Compound & Case & Functional & Remark & Common logarithm of the high-pressure limiting rate coefficient in cm³ molecule⁻¹ s⁻¹ at 100 °C & Common logarithm of the high-pressure limiting rate coefficient in cm³ molecule⁻¹ s⁻¹ at 200 °C & Common logarithm of the high-pressure limiting rate coefficient in cm³ molecule⁻¹ s⁻¹ at 300 °C & Common logarithm of the high-pressure limiting rate coefficient in cm³ molecule⁻¹ s⁻¹ at 400 °C \\
\hline
CuI + SiH$_{2}$Cl$_{2}$ → CuCl + SiH$_{2}$ClI (gas-phase ligand exchange) & - & transition-state theory with Eckart tunneling on CCSD(T)//ωB97X-D3(BJ) & not checked against measurements; its basis overbinds saddles with such heavy atoms, so the barrier is probably too low & -17.3 & -15.6 & -14.6 & -14.2 \\
gas-phase abstraction Ru(cymene)(tmm) + OH → Ru(cyclo[C(CH(CH2)(CH3))CHCHC(CH3)CHCH])(tmm) + H2O & cymene: p-cymene, tmm: trimethylenemethane & transition-state theory with Eckart tunneling on r2SCAN-D4//ωB97X-D3(BJ) & not checked against measurements & -10.4 & -11.0 & -11.4 & -11.7 \\
the gas-phase abstraction Pt(MeCp)(CH3)3 + CH3 → Pt(MeCp)(CH2)(CH3)2 + CH4 & - & transition-state theory with Eckart tunneling on r2SCAN-D4//ωB97X-D3(BJ) & not checked against measurements & -17.3 & -16.7 & -16.2 & -15.8 \\
Ti(CH$_{3}$)Cl$_{3}$ + Si$_{2}$H$_{6}$ → TiH(CH$_{3}$)Cl$_{2}$ + SiH$_{3}$SiH$_{2}$Cl (gas-phase ligand exchange) & - & transition-state theory with Eckart tunneling on PBE0-D3(BJ)//ωB97X-D3(BJ) & not checked against measurements & -29.0 & -26.0 & -24.0 & -22.6 \\
the gas-phase reaction Ru(C2H5)Cp(CO) + Si(OH)(CH3)(OSiH3)2 → RuH(OSi(CH3)(OSiH3)2)(C2H5)Cp(CO) & second reactant: a molecular model of a silanol beside a methyl; surface modeled: a low-k organosilicate & transition-state theory with Eckart tunneling on r2SCAN-D4//ωB97X-D3(BJ) & not checked against measurements & -24.3 & -22.9 & -21.8 & -21.1 \\
gas-phase reaction RhCl3 + N2H4 → Rh(NH2NH)Cl2 + HCl & - & transition-state theory with Eckart tunneling on PBE0-D3(BJ)//ωB97X-D3(BJ) & the same calculation in ωB97M-V missed its lab check on rates; in ωB97M-V at 300 °C it's limited by collisions, so only an upper bound; a ground state's spin is unsure; overstated, as the saddle lies below the reactants & -9.4 & -9.3 & -9.3 & -9.2 \\
gas-phase reaction Mo(CO)5 + cyclo[NHSiH2NHSiH2] → MoH(cyclo[NSiH2NHSiH2])(CO)5 & second reactant: a molecular model of a silazane ring of two Si; surface modeled: silicon nitride & transition-state theory with Eckart tunneling on ωB97M-V//ωB97X-D3(BJ) & not checked against measurements; a structure keeps a stray imaginary mode & -25.6 & -23.3 & -21.8 & -20.7 \\
gas-phase reaction Al(CH3)3 + cyclo[NHSiH2NHSiH2] → Al(cyclo[NSiH2NHSiH2])(CH3)2 + CH4 & second reactant: a molecular model of a silazane ring of two Si; surface modeled: silicon nitride & transition-state theory with Eckart tunneling on CCSD(T)//ωB97X-D3(BJ) & not checked against measurements; a structure keeps a stray imaginary mode & -16.0 & -15.8 & -15.6 & -15.4 \\